Computed values

Mg2Zn2SnHg3Te8 (C2); HSE06 (remark: doubtful: it includes the strain energy of another functional's geometry); mixing energy relative to MgZnHg₂Te₄ and MgZnSn₂Te₄ in the I4̄2m structure 10.63 meV per atom
Ag₂La₄O (I4/mmm); MACE-MPA-0 (machine-learned potential); K_0 53 GPa
Pb2SnSeTe2 (P3m1), (11-20) surface, 11.1 Å film; SCAN; ionization potential (IP) 4.75 eV
PtNb₇ (R3̄m); N12; D(E) averaged from about 0.4 eV below to about 0.4 eV above E_F 0.865 states/eV per atom
PtZrSe₂Te₂ (P3m1); HSE06+D3(BJ); D(E) averaged from about 0.4 eV below to about 0.4 eV above E_F 0.147 states/eV per atom
Sr3MgHf2Zr2Sb8 (C2/m); PET-OMat-S (machine-learned potential); K_0 51 GPa
half-Heusler IrTiAs, (110) slab, 4.2 Å thin film; HISS+SOC; ionization potential (IP) 4.28 eV
Au2Ag6Sb (Immm), (010) surface, 8.7 Å film; WC; calculated E_gap 0.00 eV
CdPbBr₂I₂ (C2/m); rVV10; enthalpy of formation -1.04 eV per atom
In₁₁Ti₅ (P4mm), Hg_In (site 1 of 7), 1 out of 22; r2SCAN+SOC (remark: doubtful: it includes the strain energy of another functional's geometry); substitutional energy 0.17 eV
Ti2Rh3Cu (P-3m1); HSE06; D(E) averaged from about 0.4 eV below to about 0.4 eV above E_F 0.219 states/eV per atom
Ga3SiCN3 (Pm), neutral N-on-Ga antisite (site 1 of 3), 32-atom cell, from the pure elements; HSE06; formation enthalpy 7.12 eV
B2 CoAl (Pm-3m), B substituting for Al, 3.12% B; HSE12 (remark: doubtful: the k-mesh, or the interpolation on it, may be too coarse); D(E) averaged from about 0.4 eV below to about 0.4 eV above E_F 0.227 states/eV per atom
thallium cadmium chloride (TlCdCl₃) (Imma); DD-RSH-CAM; calculated largest eigenvalue gap in the neighborhood of the Fermi level 4.677 eV; calculated HOMO-LUMO gap 4.677 eV
TaPt3Se6Te2 (P3m1), neutral Se vacancy (site 1 of 6), 36-atom cell, from the pure elements; PET-OMat-S (machine-learned potential) (remark: doubtful: it includes the strain energy of another functional's geometry); formation enthalpy 2.43 eV
Mo₂NbS₂Se₄ (Cm); HSE06+D3(BJ) (remark: doubtful: it includes the strain energy of another functional's geometry); enthalpy of formation -0.90 eV per atom
Pt₆ScMg₈ (R3̄), (101̄1) slab, 12.3 Å thin film; rVV10 (remark: doubtful: it includes the strain energy of another functional's geometry); surface energy σ 1.30 J/m^2
Al₂InAs₃ (P1); GW (G0W0 from r2SCAN); calculated largest eigenvalue gap in the neighborhood of the Fermi level 1.795 eV; calculated HOMO-LUMO gap 1.795 eV
C15 Ni₂Sc, Zn_Ni, dopant: Zn, 25%; vdW-DF-cx; D(E) averaged from about 0.4 eV below to about 0.4 eV above E_F 0.679 states/eV per atom
TaLaBa₂O₆ (C2/m), Mn_Ta, 1 out of 4; PBEsol+U; calculated largest eigenvalue gap in the neighborhood of the Fermi level 2.353 eV; calculated HOMO-LUMO gap 0.000 eV
Hf₅C₃Sn₂ (C2/m); r2SCAN+SOC; D(E) averaged from about 0.4 eV below to about 0.4 eV above E_F 0.263 states/eV per atom
Ag2Cu2Al3 (R3m), neutral Cu vacancy (next to 6 Al and 6 Cu), 28-atom cell; HSE06; D(E) averaged from about 0.4 eV below to about 0.4 eV above E_F 0.235 states/eV per atom
NiPt₂Y₃ (P2₁/m), (001) slab, 10.5 Å thin film; HISS; D(E) averaged from about 0.2 eV below to about 0.2 eV above E_F 0.512 states/eV per atom
Mo₆WNb₃ (P2₁/m), (010) slab, 4.5 Å thin film; r2SCAN; surface energy σ 2.90 J/m^2
TaMo2 (P4/mmm); r2SCAN+SOC; D(E) averaged from about 0.2 eV below to about 0.2 eV above E_F 0.439 states/eV per atom
NiLi₂O₂, (0001) film, roughly 10 Å in thickness, outermost Li sites occupied by Ag; LDA; magnetic moment per atom 0.27 μ_B/atom
CdHg2Zn3Te6 (Pmm2); MACE-MPA-0 (machine-learned potential); volume 33.2 A^3/atom
AuSc₃O₆ (P1̄); PBEsol; polycrystalline shear wave velocity 3.494 km/s; Debye temperature Θ_D from the average sound velocity 518.5 K
Co₇Rh₃ (Amm2); r2SCAN; unit-cell edge length a 4.104 Å; unit-cell parameter b 12.95 Å; lattice parameter c 4.461 Å; density 10.11 g/cm³; average nearest-neighbor distance ⟨d_NN⟩ 2.507 Å; shortest interatomic contact 2.471 Å
AlV₂Nb (Fm3̄m); HSE06; calculated largest eigenvalue gap in the neighborhood of the Fermi level 1.290 eV; calculated HOMO-LUMO gap 1.290 eV; highest spin magnetic moment among all atomic sites 2.446 μ_B
Y2PtPd3In2 (P3m1), Cd substituting for In (next to 6 Pd), 1 in 8; N12 (remark: doubtful: it includes the strain energy of another functional's geometry); substitutional energy 0.48 eV
Os₂Ba₆N₆O (R3̄); PBEsol; spin polarization near E_F 6.39 %; highest spin magnetic moment among all atomic sites 0.029 μ_B